When SnTi<sub>3</sub>O<sub>8</sub> [C2/m] ((001)-plane biaxial strain: +2.4%, cell clamped out of plane) is calculated with DFT-LDA, the theoretical direct gap E<sub>g</sub>,dir is 1.521 eV.
In experiments on NaCl (Fm-3m), the band gap is 9.0 eV. We ran r2SCAN meta-GGA on rock-salt NaCl [Fm-3m] and found that its theoretical direct gap E<sub>g</sub>,dir is 6.026 eV.
We ran HSE06@PBE on Al<sub>4</sub>GeO<sub>8</sub> [C2/m] (with the lattice vectors of Ga<sub>4</sub>GeO<sub>8</sub>) and found that its theoretical direct gap E<sub>g</sub>,dir is 4.954 eV.
When Rb3TaO8 [I-42m] is calculated with DFT-LDA, the theoretical direct gap E<sub>g</sub>,dir is 3.580 eV.